Computed values

With r²SCAN, we obtain for Nb3V3Ge2Si (space group P-62m, hexagonal) (at 5 gigapascals) a magnetic moment per atom of 0.42 μ_B/atom.